{"formula": "Ni3GaTe2", "sg": "P63/mmc", "xc": "r²SCAN", "net magnetic moment μ [μ_B/atom]": 0.00}
{"formula": "GdZrSb", "sg": "No. 139", "xc": "r²SCAN+rVV10", "volume per atom [Å3/atom]": 25.6}